Simulation summary

compound	space group	system	functional	remark	result
an O vacancy near the interface of amorphous HfO2 on amorphous SiO2	-	5.5 Å into the amorphous HfO2 from interface 1, at a site bonded to 3 Hf, Fermi level at the VBM of amorphous HfO2, against O2 molecules	HISS	one site in one model; a lower structure may be missing; not checked against measurements	formation energy (charge +2) -2.48 eV
polar orthorhombic (Pca21) Hf0.5Zr0.5O2 with La on 3.12% of the cation sites, Al on 3.12% of the cation sites and compensating vacancies on 1.56% of the O sites	-	stress-free, one quasi-random Hf15Zr15LaAlO63 cell, lowest unconstrained path found for polarization reversal in 32 formula units	r2SCAN+rVV10	not checked against measurements	switching barrier 33.7 meV per formula unit
a free-standing (100) film of 8 cation layers cut from anatase (I41/amd) TiO2	-	2×1 cell, with 10 H2O taken up on each face per 72 Å² cell	one-shot HSE06 on r2SCAN+rVV10 orbitals and geometries	not checked against measurements; some molecules are loosely bound and turn easily; sensitive to the arrangement of H; one-shot gaps come out too wide in this compound; the k-mesh can miss a band edge	electron affinity (mean of both faces) 2.83 eV; theoretical band gap (counting any surface states) 4.3 eV
CRu3Sc	Pm-3m	at the r2SCAN equilibrium geometry	r2SCAN + Boltzmann transport with a constant mean free path	this method missed its lab check	apparent carrier density from the size of the mean Hall coefficient at 295 K 3.01 ×10²² cm⁻³; Hall mobility at 295 K per nm of mean free path 1.59 cm²/(V s)
adsorbed COOH on the Ni-terminated (100) surface of δ-Ni2Si (axis convention b < a < c)	-	-	rev-vdW-DF2	this method missed its lab check	formation energy (against H2O(g), CH4(g) and H2(g)) 1.23 eV
adsorbed HfI4 on bare Cu(111)	-	not dissociated, surface concentration 1.14E14 cm-2	r2SCAN+rVV10	-	shortest bond from adsorbate Hf to surface Cu 2.39 Å; shortest bond from adsorbate I to surface Cu 2.75 Å; largest change in Hf-I bond length on adsorption 0.254 Å
a-In-Ga-Zn-O (In:Ga:Zn = 2:2:1) containing an H_i defect	-	simulation cell of 168 atoms, sample ID 1, Fermi level at the conduction band bottom, energies vs. ½H2	DD-PBE0	a learned potential made the glass; not checked against measurements	formation energy at the most stable site (charge +1) -0.54 eV; formation energy at the most stable site (charge -1, counting only the hydride at -1) 0.44 eV
tausonite (STO)	-	Ta at an interstitial site	DD-RSH-CAM	a lower state may be missing; spin-orbit coupling matters here, and is left out; less sure for a partly filled d or f shell; an unsure finite-size correction; a charge may not be stable; this method missed its lab check	transition level above valence band (+5/+4) 3.84 eV; transition level below conduction band (+5/+4) 0.42 eV
indium(III) arsenide	-	Te incorporated on the As sublattice, +1 charge state, 1 × 10²⁰ defects per cm³, excluding phonon scattering by free carriers	PBEsol (partly with r2SCAN force constants) + T-matrix and Boltzmann transport	the same calculation in r2SCAN missed its lab check on dopants that give free carriers; the defect's scattering is probably a little low; the host's gap nearly or wholly closes in this functional	lattice thermal conductivity at 300 K (with only the defect's force-constant change) 17.0 W/(m K)
polar orthorhombic (Pca21) Hf0.5Zr0.5O2 with Y on 6.25% of the cation sites and F on 3.12% of the anion sites	-	stress-free, one quasi-random Hf15Zr15Y2O62F2 cell, uniform polarization reversal with the polar and spacer layers swapping roles	r²SCAN	the same calculation in r2SCAN+rVV10 missed its lab check; real films switch at far lower fields	intrinsic coercive field from the path's steepest slope (forward) 13.1 MV/cm; intrinsic coercive field from the path's steepest slope (backward) 8.4 MV/cm
low-density a-InGaZnO4 (ρ = 4.75 g/cm³)	-	Ga atom (bonded to 4 O at 1.83 to 1.89 Å), quenched, defect-free, sample ID 4	LAK on r2SCAN geometries	such values missed their lab check; a learned potential made the glass	quadrupole coupling C_Q of ⁷¹Ga 14.9 MHz
gas-phase reaction HMe-amd → CH3NCCH2 + CH3NH2	-	HMe-amd: N,N'-dimethylacetamidine	optB88-vdW//PBE0-D3(BJ)	the same calculation in ωB97M-V missed its lab check on main-group barriers	activation enthalpy at 298 K (one step) 289.8 kJ/mol
Ru	P63/mmc	B trapped at a vacancy, B next to 8 Ru, including the vacancy's formation, B taken from B2H6 with release of H2	r2SCAN+rVV10 on rescaled r2SCAN geometries	not checked against measurements	solution energy (without zero-point energy) 2.08 eV; solution energy (with zero-point energy from r2SCAN) 1.69 eV
Si(110) surface covered with adsorbed hydrogen	-	reaction SiCl2(g) + H* → SiHCl2* (insertion in a surface bond) at a surface Si atom, 1.25 nm² supercell	ωB97M-V//r2SCAN+rVV10 with a CCSD(T) cluster correction	not checked against measurements	adsorption energy before reaction (negative if bound) -0.37 eV; reaction energy (from the separated reactants to the product) -1.83 eV
H-covered Si(001)-2×1, with its top three layers of Ge	-	reaction H* + H* → H2(g) (recombinative desorption) with one atom from each of two neighbouring top atoms that aren't dimerised (GeH-H and GeH-H), 2.36 nm² supercell	rev-vdW-DF2//r2SCAN+rVV10	r2SCAN+rVV10 missed its lab check on barriers; a lower path may exist	activation barrier 1.98 eV; reverse barrier (from the adsorbed products) 2.16 eV
Cl loss from OsOCl3⁺ to give OsOCl2⁺ in the gas phase	-	-	ωB97M-V//ωB97X-D3(BJ)	not checked against measurements	dissociation energy at 0 K 2.31 eV
CdPt2Zn	P4/mmm	J ∥ [1-10] on (111), single crystal, Fuchs-Sondheimer-type diffuse surfaces with p = 0	r2SCAN + a Boltzmann size-effect model	not checked against measurements; its bulk resistivity comes from a calculation that missed its lab check	thin-film resistivity at 295 K (5 nm thick) 12.7 μΩ cm; thin-film resistivity at 295 K (10 nm thick) 8.58 μΩ cm; thin-film resistivity at 295 K (20 nm thick) 6.26 μΩ cm
amorphous multicomponent oxide with In, Ga and Zn cations in a mole ratio of 1:2:1	-	Ga atom (with a share of the trapped electrons; neighbours O at 1.83, 1.89 and 1.91 Å; nearest metal In at 2.92 Å; 1.68 Å from the defect) at an O vacancy (charge 0; the missing O was bonded to 1 In and 2 Ga; nearest metals In at 1.6 Å, Ga at 1.7 Å, Ga at 2.9 Å, In at 3.1 Å and Zn at 3.4 Å)	r²SCAN	such values missed their lab check; a learned potential made the glass; includes a lasting rearrangement of the glass	quadrupole coupling C_Q of ⁷¹Ga 20.2 MHz; field-gradient asymmetry η 0.71
a free-standing (101) film of 6 cation layers cut from tetragonal (P42/nmc) ZrO2	-	indexed on a 3.6 × 3.6 × 5.2 Å cell, bare, doped with 1 Si for Zr per 45 Å² cell, dopants in the outermost cation layer	r2SCAN on r2SCAN+rVV10 geometries	not checked against measurements	solution energy (taking up α-cristobalite and giving off monoclinic ZrO2) 0.813 eV per Si; change on doping in the vacuum-level step (face near the dopants minus far face) 0.81 eV
amorphous InZnO_x (In/Zn = 1/3)	-	O atom (bonded to 4 Zn; 2.72 Å from the defect) at interstitial H (charge -1; as H on metal; nearest metals Zn at 1.7 Å, Zn at 1.7 Å, Zn at 2.5 Å, Zn at 2.7 Å and Zn at 2.8 Å)	LAK on r2SCAN geometries	such values missed their lab check; a learned potential made the glass; usually not the lowest form at this charge	quadrupole coupling C_Q of ¹⁷O 1.37 MHz
intermediate of the gas-phase oxidative addition Ru(chd)(CO)2 + H2 → RuH2(chd)(CO)2	-	singlet, with both the old and the new bonds; chd: 1,3-cyclohexadiene	PBE0-D3(BJ)//ωB97X-D3(BJ)	not checked against measurements	enthalpy at 298 K relative to the separated reactants -73.3 kJ/mol
reaction Mo(N(CH3)2)4* + O* → Mo(CH3NCH2)(N(CH3)2)3* + OH* on Mo(321)	-	-	optB88-vdW//rev-vdW-DF2	the same calculation in rev-vdW-DF2 missed its lab check	activation barrier from the separately adsorbed reactants 0.95 eV
a-SiO2 (4.1 OH/nm²)	-	reaction [C4H10O2Si]H* + MoO2Cl2 → [C4H10O2Si]MoO2Cl* + HCl at a full inhibitor layer of butyltrihydroxysilane (bound by Si(nBu)(OH)3 + H* → SiC4H11O2* + H2O; 2.8 per nm²), less one molecule per cell,, 1.45 nm² supercell, gas pressure 10 Pa	transition-state theory on HSE06-D3(BJ)//r2SCAN+rVV10	not checked against measurements; an unconfirmed saddle; one patch of a glass that a learned potential made; the separated products may be too high; the slab has a lower form; with estimated vibrations	log10 of the net rate per site in s⁻¹, ignoring competing reactions (250 °C) 2.2; log10 of the net rate per site in s⁻¹, ignoring competing reactions (400 °C) 1.4; log10 of the net rate per site in s⁻¹, ignoring competing reactions (550 °C) 0.9
interstitial O at the Σ7 (321)[-111] symmetric tilt grain boundary in bcc W	-	GB coverage of one O atom per 0.38 nm², uniaxial strain along the GB normal at 0 K with no lateral strain, 60-site bicrystal supercell, shortest dimension 5.5 Å, 13 Å between GBs, zero strain at the solute-free bicrystal length, positive in tension	RPBE	-	normal stress (at 0% strain) -6.8 GPa; normal stress (at 3% strain) 5.7 GPa; normal stress (at 6% strain) 15.8 GPa; normal stress (at 9% strain) 23.2 GPa; normal stress (at 9.75% strain) 24.4 GPa; normal stress (at 10.5% strain) 20.1 GPa
nickel monoaluminide	Pm-3m	[111] compression with full transverse and shear relaxation	GGA-PBEsol	past the first instability in r2SCAN	true compressive stress (at 24% compressive strain) 231.4 GPa; true compressive stress (at 26% compressive strain) 273.8 GPa; true compressive stress (at 28% compressive strain) 322.4 GPa; true compressive stress (at 30% compressive strain) 380.6 GPa
fcc Cu(111) / Al3W-terminated P6322 Al5W(10-10) junction	-	bottom-up sequence, lattice matching 8:1 (surface cells), largest strain 1.9%, in-plane rotation of close-packed rows 8° per successive crystal	r2SCAN + Landauer transport	this method missed its lab check on sharp joins of pure metals; an idealized interface; may not be converged	specific resistance 3.03 fΩ m²; mean electron reflection probability (incident from the lower Cu) 82.3 %; mean electron reflection probability (incident from the upper Al5W) 37.4 %; Landauer conductance per area 0.1975 ×10¹⁵ S/m²
AlN(0001), with NH2 on three in four of the top Al atoms and NH3 on the rest, after replacing 9.0 NH2 per nm² by F	-	reaction NH2(surface) + HF(g) → F(surface) + NH3(g), 1.00 nm² cell	rev-vdW-DF2//r2SCAN+rVV10	not checked against measurements; the polar slab has an unscreened field	mean reaction energy (from zero up to this coverage) -1.33 eV; mean reaction energy (from 6.0 per nm² up to this coverage) -1.02 eV
Al3Ru2	I4/mmm	O at an interstitial site, in 1 bar H2O + 1 bar H2, provided no compound precipitates	PBEsol on rescaled r2SCAN geometries	not checked against measurements	log10 of the solubility in O atoms per host atom (100 °C) -18.6; log10 of the solubility in O atoms per host atom (400 °C) -11.2; log10 of the solubility in O atoms per host atom (800 °C) -7.6
Al2Ti	Cmmm	interstitial Al, with the a axis shorter than b	PBEsol + defect scattering theory	not checked against measurements; a host atom left its site as it relaxed; another form has nearly the same energy	residual resistivity in the dilute limit (averaged over directions) 16.6 μΩ cm per at.%
NaCl-type GaN with 25% Mg and 25% Ti substitution on the cation sublattice	-	fully relaxed, single Ga24Mg12Ti12N48 SQS	GGA-PBEsol	the same calculation in r2SCAN+rVV10 missed its lab check	energy relative to the wurtzite phase 228.3 meV per formula unit
SiO2/Si(001) interface	-	Si atom (bonded to 4 O at 1.59 to 1.63 Å; 1.6 Å into the amorphous SiO2 from the interface) in a stack	HSE06 ΔSCF	atoms' shifts narrowly missed their lab check; one small model of the interface; the frozen core made Si's shifts 12% too large in test molecules; includes this model's interface dipole	core-level Si 2p binding-energy shift (relative to the mean line inside the Si) 3.70 eV
clean Si(001)-2×1, with one Sn atom just under the site	-	reaction GeH4(g) → GeH3* + H* (dissociative adsorption) at the two atoms of one dimer (bare Si and bare Si), 2.36 nm² cell	transition-state theory on RPBE//r2SCAN+rVV10	r2SCAN+rVV10 missed its lab check on barriers	log10 of the rate of crossing the barrier in s⁻¹ (from the gas at 1 Torr, per free site, 400 °C) -0.3; log10 of the rate of crossing the barrier in s⁻¹ (from the gas at 1 Torr, per free site, 600 °C) 0.5; log10 of the rate of crossing the barrier in s⁻¹ (from the gas at 1 Torr, per free site, 800 °C) 1.0; log10 of the rate of crossing the barrier in s⁻¹ (from the gas at 1 Torr, per free site, 1000 °C) 1.4